Simulation summary

Compound, System, Method, Remark, Result
CHOH* → COH* + H* on the Si-terminated tetragonal WSi2(112) surface, -, r2SCAN+rVV10//rev-vdW-DF2, the same calculation in rev-vdW-DF2 missed its lab check; the surface itself rearranges, activation barrier from the adsorbed reactant 1.24 eV
decomposition of surface-bound CHCHO to surface-bound C2H2 and oxygen adatom on Mo(110), -, r2SCAN+rVV10//rev-vdW-DF2, the same calculation in rev-vdW-DF2 missed its lab check; the top lies below the separated reactants or products, activation barrier from the adsorbed reactant -0.03 eV
hydrogen loss from EtCp on Rh(111) (EtCp_ad → cyclo[C(CHCH3)CHCHCHCH]_ad + H_ad), -, rev-vdW-DF2, this method missed its lab check, activation barrier from the adsorbed reactant 0.34 eV
dissociation of SiI2OC(CH3)(CHC(CH3)(O))* into acac* and SiI2* on Si-terminated IrSi(011) (b < a < c setting), acac: acetylacetonate, rev-vdW-DF2, this method missed its lab check, activation barrier from the adsorbed reactant 1.16 eV
reaction chain-C6* → CCCCC* + C* on Si-terminated MnP-type RhSi(011) (axes b < a < c), chain-C6: a chain of bare carbon atoms, r2SCAN+rVV10//rev-vdW-DF2, the same calculation in rev-vdW-DF2 missed its lab check, activation barrier from the adsorbed reactant 2.32 eV
splitting of CH3OH* into CH3* and OH* on the NiSi2(111) surface with silicon as the outermost layer, -, RPBE//rev-vdW-DF2, -, activation barrier from the adsorbed reactant 0.82 eV; energy of the transition state relative to the gas-phase reactant 0.85 eV
SiH2_ads → SiH_ads + H_ads step on the Ru/Si-terminated surface of CsCl-type RuSi(110), -, rev-vdW-DF2, this method missed its lab check, activation barrier from the adsorbed reactant 0.44 eV
reaction Ti(N(CH3)2)3(Cp)* → Ti(CH3NCH2)(N(CH3)2)2(Cp)* + H* on Al-terminated γ-TiAl(110), -, optB88-vdW//rev-vdW-DF2, the same calculation in rev-vdW-DF2 missed its lab check, activation barrier from the adsorbed reactant 1.11 eV; energy of the transition state relative to the gas-phase reactant -0.08 eV